First-principles data

[r²SCAN+D3(BJ)] CClSb [I4mm], at 1.5 GPa: electron band mass = 0.76 m0
[GGA-PBEsol] K2CdZnF6 [Fm-3m]: theoretical band gap = 3.14 eV